According to transition-state theory on optB88-vdW//r2SCAN+rVV10, the reaction N-H* + RuCp2 → N-Ru(C5H5)* + CpH (RuCp2 = bis(cyclopentadienyl)ruthenium) at a full inhibitor layer of acetic acid (bound by AcOH + NH2* → C2H3O2* + NH3; 4.3 per nm²), less one molecule per cell, on a-Si3N4 with an areal density of 4.3 per nm² for NH2 and 4.3 per nm² for NH (1.16 nm² cell, gas at 10 Pa) (remark: not checked against measurements; its edge-sharing tetrahedra may be unusually reactive; one patch of a glass that a learned potential made; the slab has a lower form; with estimated vibrations) has an Arrhenius activation energy referenced to the adsorbed state at 250 °C of 3.13 eV, a log10 of the rate constant from the adsorbed state in s⁻¹ at 250 °C of -18.4, a log kb (base 10, backward reaction, s⁻¹) at 250 °C of 6.7 and a decadic logarithm of the reaction probability per incident molecule at 250 °C of -26.4.
At the transition-state theory on HSE06-D3(BJ)//r2SCAN+rVV10 level, the reaction O-H* + PH2(tBu) → O-PH(tBu)* + H2 (PH2(tBu) = (tert-butyl)phosphine) on amorphous HfO2 with 6.7 OH per nm² (1.19 nm² cell, gas at 10 Pa) (remark: r2SCAN+rVV10 missed its lab check on sticking probabilities; one patch of a glass that a learned potential made; other bonds change too; with estimated vibrations) shows an Arrhenius activation energy referenced to the adsorbed state at 250 °C of 2.16 eV, a log10 of the rate constant from the adsorbed state in s⁻¹ at 250 °C of -9.2, a log kb (base 10, backward reaction, s⁻¹) at 250 °C of 8.8 and a decadic logarithm of the reaction probability per incident molecule at 250 °C of -15.5.
At the transition-state theory on rev-vdW-DF2//r2SCAN+rVV10 level, the reaction HfCp(NMe2)3 → C11H22HfN3* + H* (by C-H scission; HfCp(NMe2)3 = (cyclopentadienyl)tris(dimethylamido)hafnium) at a full inhibitor layer of thiophene (bound by thiophene → C4H4S*; 2.7 per nm²) on pristine W(110) (1.48 nm² cell, gas at 10 Pa) (remark: not checked against measurements; with estimated vibrations) shows an Arrhenius activation energy referenced to the adsorbed state at 250 °C of 0.94 eV, a log10 of the rate constant from the adsorbed state in s⁻¹ at 250 °C of -0.9 and a decadic logarithm of the reaction probability per incident molecule at 250 °C of -12.7.
According to transition-state theory on rev-vdW-DF2//r2SCAN+rVV10, the reaction O-H* + MoO2Cl2 → O-MoO2Cl* + HCl at a full inhibitor layer of methanesulfonic acid (bound by MeSO3H + OH* → CH3SO3* + H2O; 3.4 per nm²), less one molecule per cell, on amorphous SiO2 with 4.1 OH per nm² (1.45 nm² cell, gas at 10 Pa) (remark: not checked against measurements; one patch of a glass that a learned potential made; the slab has a lower form; with estimated vibrations) has an Arrhenius activation energy referenced to the adsorbed state at 400 °C of 0.97 eV, a log10 of the rate constant from the adsorbed state in s⁻¹ at 400 °C of 4.3, a log kb (base 10, backward reaction, s⁻¹) at 400 °C of 12.8 and a decadic logarithm of the reaction probability per incident molecule at 400 °C of -8.7.
According to transition-state theory on rev-vdW-DF2//r2SCAN+rVV10, the reaction [C2H3O2]* + HfCl4 → Cl* + [C2H3O2]HfCl3* at a full inhibitor layer of acetic acid (bound by AcOH → C2H3O2* + ½ H2; 7.6 per nm²) on bare Ru(0001) (1.57 nm² cell, gas at 10 Pa) (remark: not checked against measurements; with estimated vibrations) has an Arrhenius activation energy referenced to the adsorbed state at 250 °C of 1.61 eV, a log10 of the rate constant from the adsorbed state in s⁻¹ at 250 °C of -3.5 and a decadic logarithm of the reaction probability per incident molecule at 250 °C of -18.1.
According to transition-state theory on optB88-vdW//r2SCAN+rVV10, the reaction [C4H10N]* + HfCp(NMe2)3 → NMe2* + [C4H10N]Hf(C5H5)(NMe2)2 (HfCp(NMe2)3 = (cyclopentadienyl)tris(dimethylamido)hafnium) at a full inhibitor layer of butylamine (bound by BuNH2 → C4H10N* + ½ H2; 6.1 per nm²) on pristine Cu(111) (1.48 nm² cell, gas at 10 Pa) (remark: not checked against measurements; a surface atom is drawn up, over an unknown barrier; an inhibitor lifts off the surface, over an unknown barrier; from a constrained structure, not a true saddle; with estimated vibrations) has an Arrhenius activation energy referenced to the adsorbed state at 250 °C of 2.63 eV, a log10 of the rate constant from the adsorbed state in s⁻¹ at 250 °C of -12.6 and a decadic logarithm of the reaction probability per incident molecule at 250 °C of -26.4.
At the transition-state theory on optB88-vdW//r2SCAN+rVV10 level, the reaction Mo(cht)(CO)3 → Mo(cht)(CO)2* + CO (Mo(cht)(CO)3 = tricarbonyl(cycloheptatriene)molybdenum) at a full inhibitor layer of (dimethylamino)trimethylsilane (bound by SiMe3(NMe2) + H* → SiC3H9* + C2H7N; 2.7 per nm²), less one molecule per cell, on amorphous Al2O3 with 7.2×10¹⁴ OH/cm² (1.11 nm² cell, gas at 10 Pa) (remark: not checked against measurements; an unconfirmed saddle; one patch of a glass that a learned potential made; the slab has a lower form; with estimated vibrations) shows an Arrhenius activation energy referenced to the adsorbed state at 250 °C of 1.62 eV, a log10 of the rate constant from the adsorbed state in s⁻¹ at 250 °C of -2.5, a log kb (base 10, backward reaction, s⁻¹) at 250 °C of 3.5 and a decadic logarithm of the reaction probability per incident molecule at 250 °C of -11.3.